* KNa2VO4 (I-42m): LDA+U (remark: doubtful) harmonic mean of the directional hole effective masses 3.202 mₑ
* Ba2GeTe2F2 (P-4m2): PBEsol+SOC (remark: without LO-TO splitting) highest-frequency Γ mode without LO–TO splitting 246 cm-1
* LuCu2O4 (lutetium copper oxide) (I41/a): r2SCAN formation energy from the elements -1.89 eV atom⁻¹
* SnPb4Se4Te (R3m): r²SCAN+rVV10 (remark: doubtful) harmonic mean of the directional hole effective masses 0.106 mₑ
* NaAg3ZrTe4 (sodium silver zirconium telluride) (P-43m): r2SCAN V/N 32.8 Å³/atom
* In5As4Sb (Imm2): LDA formation energy from the elements -0.17 eV atom⁻¹
* Ti4RhPd (P4/mmm): r2SCAN ρ 7.124 g cm⁻³, average nearest-neighbor distance ⟨dNN⟩ 2.706 Å, a 3.064 Å, lattice parameter c 9.953 Å, ⟨d⟩ from the Pd site to its 12 NNs 2.841 Å
* Al3B2As5 (Imm2): PBEsol formation energy from the elements -0.13 eV atom⁻¹